Computed values

We ran DFT (r2SCAN) on Ag5SnSb (space group P4/mmm) and found that its DOS within ~0.2 eV of EF is 0.284 states/eV per atom. We ran hybrid DFT (HSE06) on the Co-Cu-Au-Ni compound CoCuAuNi2 (space group P4mm) (remark: doubtful: the cell isn't fully relaxed) and found that its DOS within ~0.2 eV of EF is 0.337 states/eV per atom, its degree of spin polarisation around EF is -32.32 % and its maximum site-projected spin moment is 2.331 μB. We ran DFT (PBEsol) on the Pd-Co-Sn compound Pd2CoSn4 (space group C2/m) (under biaxial strain of +3% in the (001) plane, other dimensions fixed) and found that its DOS within ~0.2 eV of EF is 0.497 states/eV per atom, its strain energy is 22.18 meV atom⁻¹ and its direction-averaged in-plane stress σip (positive for tension) is 5.596 GPa. We ran DFT (r2SCAN) on In5AsSb4 (space group R-3m) (under 2 GPa pressure) and found that its DOS within ~0.2 eV of EF is 0.584 states/eV per atom. When the W-Ta compound W5Ta (space group P4/mmm) ((001) in-plane biaxial strain of +2%) is calculated with WC, the DOS within ~0.2 eV of EF is 0.397 states/eV per atom. When WTi2Al3 (space group Amm2) (-1.2% uniaxial strain along [001]) is calculated with DFT (r2SCAN), the DOS within ~0.2 eV of EF is 0.630 states/eV per atom, the strain energy is 0.845 meV atom⁻¹ and the uniaxial stress σ (positive in tension) is -1.335 GPa. We ran DFT (r2SCAN) on BaLaSn2O6 (barium lanthanum tin oxide) (space group P4/mmm) (remark: doubtful) and found that its DOS within ~0.2 eV of EF is 0.467 states/eV per atom. When the Sc-Ta-Co-Ga compound ScTaCo4Ga2 (space group P-6m2) is calculated with HISS, the DOS within ~0.2 eV of EF is 0.271 states/eV per atom, the degree of spin polarisation around EF is -29.81 % and the maximum site-projected spin moment is 1.921 μB. We ran WC on CrMoO6 (chromium molybdenum oxide) (space group P4/mmm) and found that its DOS within ~0.2 eV of EF is 0.479 states/eV per atom. When indium monotelluride (space group Fm-3m) (uniaxial strain ε = -2% along [110]) is calculated with DFT (LDA), the DOS within ~0.2 eV of EF is 0.433 states/eV per atom, the ⟨vF⟩ is 10.64 10⁵ m/s, the strain energy is 1.931 meV atom⁻¹ and the uniaxial stress σ (positive in tension) is -1.089 GPa. We ran DFT (r2SCAN) on FeHfBC (space group P4/nmm) (under biaxial strain of +4.5% in the (001) plane, other dimensions fixed) (remark: not the ground state) and found that its DOS within ~0.2 eV of EF is 0.490 states/eV per atom, its degree of spin polarisation around EF is -18.90 % and its maximum site-projected spin moment is 2.160 μB. We ran hybrid DFT (HSE06) on Cr3Si-type PtNb3 and found that its DOS within ~0.2 eV of EF is 0.835 states/eV per atom. We ran HISS on Sc5PdGe4 (scandium palladium germanide) (space group P4/mmm) (remark: doubtful: the average over energy may be far from the value at the Fermi level itself, and can even change the other way) and found that its DOS within ~0.2 eV of EF is 0.514 states/eV per atom. When Al2CoPt2FeMn2 (space group P-4m2) is calculated with vdW-DF-cx, the DOS within ~0.2 eV of EF is 0.406 states/eV per atom, the degree of spin polarisation around EF is 88.89 % and the maximum site-projected spin moment is 3.059 μB. When SrMnSb (strontium manganese antimonide) (space group P4/nmm) (under 4.5 GPa pressure) is calculated with DFT (LDA), the DOS within ~0.2 eV of EF is 1.065 states/eV per atom, the degree of spin polarisation around EF is -55.62 % and the maximum site-projected spin moment is 3.166 μB. When YPd5Se (yttrium palladium selenide) (space group P4/mmm) is calculated with hybrid DFT (HSE06), the DOS within ~0.2 eV of EF is 0.346 states/eV per atom. When Pb2InPd2RuMg3 (space group Amm2) is calculated with DFT (PBEsol), the DOS within ~0.2 eV of EF is 0.453 states/eV per atom, the modulus of rigidity (Hill average) is 28.34 GPa, the Hill Young's modulus EH is 76.83 GPa, the νH is 0.355, the aggregate compressional wave velocity VP is 3.776 km s⁻¹ and the transverse sound velocity vt of the polycrystalline aggregate is 1.788 km s⁻¹. When Zr2VN3 (zirconium vanadium nitride) (space group Immm) is calculated with DFT (LDA), the DOS within ~0.2 eV of EF is 0.582 states/eV per atom, the maximum site-projected spin moment is 0.002 μB and the degree of spin polarisation around EF is 27.26 %. When H2V2O5 (space group C2/m) ((001) in-plane biaxial strain of +2.4%) is calculated with OFR2, the DOS within ~0.2 eV of EF is 0.311 states/eV per atom, the degree of spin polarisation around EF is 100 % and the maximum site-projected spin moment is 1.036 μB. When Cd6InSb (space group I4/mmm) (on the lattice of Au6InSb) is calculated with DFT (r2SCAN) (remark: doubtful), the DOS within ~0.2 eV of EF is 0.390 states/eV per atom. When Ti2ZnN (titanium zinc nitride) (space group Cmcm) is calculated with DFT (PBEsol), the DOS within ~0.2 eV of EF is 0.585 states/eV per atom. We ran WC on Ti2CoMg (space group F-43m) and found that its DOS within ~0.2 eV of EF is 1.277 states/eV per atom, its ⟨vF⟩ is 1.803 10⁵ m/s, its degree of spin polarisation around EF is 70.75 % and its maximum site-projected spin moment is 0.777 μB. We ran hybrid DFT (HSE06) on Ag2MnI6 (space group Fm-3m) and found that its DOS within ~0.2 eV of EF is 0.299 states/eV per atom, its degree of spin polarisation around EF is 37.50 % and its maximum site-projected spin moment is 3.961 μB. When the Mn-Cu-Hg compound MnCu4Hg5 (space group P4/mmm) is calculated with AM05, the DOS within ~0.2 eV of EF is 0.375 states/eV per atom, the degree of spin polarisation around EF is -23.49 % and the maximum site-projected spin moment is 3.880 μB. We ran DFT (LDA) on SrNi2Sb2 (strontium nickel antimonide) (space group I4/mmm) and found that its DOS within ~0.2 eV of EF is 0.466 states/eV per atom. When blue gold (In2Au) ((110) in-plane biaxial strain of +3%) is calculated with DFT (PBEsol), the DOS within ~0.2 eV of EF is 0.351 states/eV per atom, the ⟨vF⟩ is 11.24 10⁵ m/s, the strain energy is 11.85 meV atom⁻¹ and the direction-averaged in-plane stress σip (positive for tension) is 2.585 GPa. When MoIrCo3Ni3 (space group P-4m2) is calculated with DFT (r2SCAN), the DOS within ~0.2 eV of EF is 1.031 states/eV per atom, the degree of spin polarisation around EF is -0.49 % and the maximum site-projected spin moment is 1.810 μB. When Ti2Co3Ni2Al3 (space group P4mm) is calculated with DFT (PBEsol), the DOS within ~0.2 eV of EF is 0.797 states/eV per atom and the degree of spin polarisation around EF is 4.22 %. We ran vdW-DF2 on the Sr-Au-In compound Sr4AuIn3 (space group Pmm2) and found that its DOS within ~0.2 eV of EF is 0.753 states/eV per atom. When epsilon-dititanium nitride (space group P42/mnm) (uniaxial strain ε = -3% along [001]) is calculated with vdW-DF-cx, the DOS within ~0.2 eV of EF is 0.475 states/eV per atom. We ran DFT (r2SCAN) on PtCoNiSi6 (platinum cobalt nickel silicide) (space group Imm2) and found that its DOS within ~0.2 eV of EF is 0.135 states/eV per atom. When IrAgCu2Al4 (space group P3m1) (+0.8% uniaxial strain along [0001]) is calculated with rev-vdW-DF2, the DOS within ~0.2 eV of EF is 0.234 states/eV per atom.